DFT results

| Compound | Space group | Theory | High-frequency dielectric constant ε∞ (r2SCAN) |
|---|---|---|---|
| KLaSiS₄ | #4 | r2SCAN | 4.26 |